| Compound | Symmetry | Case | Functional | Remark | Result |
|---|---|---|---|---|---|
| Sr3P2 | C2/m | - | DFT-HSE06 | - | theoretical band gap Eg 2.17 eV |
| MoPt | Pmma | uniaxial strain ∥ [001]: +0.5% | DFT-r2SCAN | - | longest Mo–X distance (X = first-shell neighbor) 2.843 Å; average transverse strain -0.119 % |
| Mg2CuGaSe4 | I-42m | uniaxial strain ∥ [110]: +2.4% | DFT-HSE06 | - | theoretical band gap Eg 2.16 eV |
| Ti4WRu | P4/mmm | - | MACE-MPA-0 (machine-learned potential) | - | arithmetic mean of the Voigt and Reuss shear moduli 46.14 GPa; VRH Young's modulus 125.3 GPa; single-crystal elastic constant C11 231.7 GPa; single-crystal elastic constant C12 88.30 GPa; single-crystal elastic constant C13 111.8 GPa; single-crystal elastic constant C33 233.6 GPa |
| Mg2HgZnSe4 | Pmm2 | - | PET-OMat-S (machine-learned potential) | - | K0 46 GPa |
| InNiF6 | R-3 | uniaxial ε_[0001] = +3%, ε⊥ = 0 | r2SCAN+rVV10 | - | largest local magnetic moment (spin contribution) 2.250 Bohr magnetons |
| Na2CaSnSTe3 | Cm | - | DFT-PBEsol | - | cell volume per atom 36.2 Å^3/atom |
| Cd6ZrO8 | Fm-3m | - | DFT-PBEsol | without LO-TO splitting | top zone-centre optical mode 573 cm⁻¹ |